DFT results

HfTi2SiC4 [#156], +1.6% isotropic strain within the (0001) plane by PBEsol -> theoretical lowest direct bandgap 0.828 eV
In3AlAs4 [#121] by PET-OMAD-S (machine-learned potential) -> G_VRH 26.43 GPa, Young's modulus (Voigt–Reuss–Hill average) 68.57 GPa, second-order elastic constant C11 79.18 GPa, second-order elastic constant C12 45.11 GPa, second-order elastic constant C13 44.87 GPa, second-order elastic constant C33 78.73 GPa
SrCAs2 [#166] by r2SCAN -> orientationally averaged effective hole mass (harmonic average) 0.256 m0
ScInAl2N4 [#12], +2% biaxial (001) strain at constant perpendicular cell length by r2SCAN -> mean nearest-neighbor separation 2.118 Å, min. Al–1NN distance 2.064 Å, largest Al–ligand distance in the first coordination shell 2.154 Å
double perovskite Sr2AlTaO6 [Fm-3m] by revTPSS -> volume 11.9 A^3/atom
Au3SbSe4 [P-43m] by PBEsol (remark: without LO-TO splitting) -> highest-frequency Γ mode without LO–TO splitting 158 cm⁻¹
AuIn [#11] by rev-vdW-DF2 -> average DOS within approximately ±0.2 eV of the Fermi level 0.300 states/eV per atom, average band velocity magnitude at E_F 10.90 10⁵ m/s
Rb2PdS2 [Immm] by r2SCAN -> theoretical lowest direct bandgap 1.810 eV
AlB2N3 [#44], P = 20 GPa by LDA -> volume 6.7 A^3/atom
CuAl7 [#2] by HISS -> average DOS within approximately ±0.2 eV of the Fermi level 0.325 states/eV per atom
ZrGaAl2 [#139], P = 20 GPa by LDA -> volume 14.7 A^3/atom
HRhS2 [#31] by LDA -> theoretical electronic band gap 0.36 eV
Ga [#166], P = 3 GPa by PBEsol -> theoretical electronic band gap 0.00 eV [observed: Ga (phase not stated) at ambient pressure: band gap 0 eV (a metal, no gap)]
Pb2Nb2O7 [#36] by r2SCAN+rVV10 -> orientationally averaged effective hole mass (harmonic average) 1.568 m0
Ti3Se2Te4 [#164] by HSE06+D3(BJ) -> formation energy per atom -0.97 eV per atom
CuNiO2 [#12], -1% isotropic strain within the (001) plane by PET-OMat-S (machine-learned potential) -> volume 9.8 A^3/atom
Mg3HgS4 [#65], +1.8% shear, axes [100] and [010] by SevenNet-l3i5 (machine-learned potential) -> lowest optical phonon frequency at Γ (imaginary shown as negative) 56.86 cm⁻¹
ScZrIr2 [#65] by HSE06 -> average DOS within approximately ±0.2 eV of the Fermi level 0.308 states/eV per atom, average band velocity magnitude at E_F 7.443 10⁵ m/s
K2CuIrH6 [P-3m1], -0.5% biaxial strain in the (0001) plane by vdW-DF-cx -> strain energy 0.119 meV/atom, mean in-plane stress (negative in compression) -0.290 GPa
BN [#187], [1-100] axis strained uniaxially by -4.5% by r2SCAN+rVV10 -> lowest optical phonon frequency at Γ (imaginary shown as negative) 43.75 cm⁻¹
Be3ZnSe4 [#215], +1% isotropic strain within the (110) plane by HSE06 -> theoretical lowest direct bandgap 3.534 eV
LaYTl2S4 [#10], +0.8% isotropic strain within the (001) plane by HSE06 -> theoretical lowest direct bandgap 2.627 eV
MgCdHg2Se4 [#121], [100] axis strained uniaxially by -0.8% by PBE0 -> lowest optical phonon frequency at Γ (imaginary shown as negative) 26.33 cm⁻¹
MoGaN2 [P3m1] by PBEsol -> average DOS within approximately ±0.2 eV of the Fermi level 0.560 states/eV per atom, average band velocity magnitude at E_F 3.128 10⁵ m/s, G_VRH 75.17 GPa, Young's modulus (Voigt–Reuss–Hill average) 202.4 GPa, second-order elastic constant C11 292.8 GPa, second-order elastic constant C12 158.6 GPa